* Al2Se4Sr [Cccm]: r²SCAN+rVV10 net magnetic moment μ 0.00 Bohr magnetons per atom
* AsKZn [P63/mmc]: r²SCANh net magnetic moment μ 0.00 Bohr magnetons per atom
* YAgS2 [I41md]: HSE06 net magnetic moment μ 0.00 Bohr magnetons per atom
* ThIF3 [P21/m]: r²SCAN+rVV10 net magnetic moment μ 0.00 Bohr magnetons per atom
* AlGe2Pd3Tm3 [P-62m]: PBE (remark: 4f moments left out) net magnetic moment μ 0.00 Bohr magnetons per atom
* AlBe3C2 [P63/mmc]: r2SCAN net magnetic moment μ 0.00 Bohr magnetons per atom
* Ca5Pb3 [P63/mcm]: PBE net magnetic moment μ 0.00 Bohr magnetons per atom
* LaAgSn [P63mc]: PBE net magnetic moment μ 0.00 Bohr magnetons per atom
* AgBaNaS2 [I-4m2]: HSE06 net magnetic moment μ 0.00 Bohr magnetons per atom
* CrFeO3 [R-3]: r²SCAN+rVV10 net magnetic moment μ 0.40 Bohr magnetons per atom
* AuInSe2 [I-42d]: r2SCAN net magnetic moment μ 0.00 Bohr magnetons per atom
* K3Ag(CN)3 [P-1]: PBEsol net magnetic moment μ 0.00 Bohr magnetons per atom
* N2NiSr2 [I4/mmm]: r2SCAN net magnetic moment μ 0.00 Bohr magnetons per atom
* HfCCl8 [P-1]: r²SCAN+rVV10 net magnetic moment μ 0.00 Bohr magnetons per atom
* ZrCrP [Pnma]: PBE net magnetic moment μ 0.00 Bohr magnetons per atom
* AlLu3O6 [Cmc21]: PBE net magnetic moment μ 0.00 Bohr magnetons per atom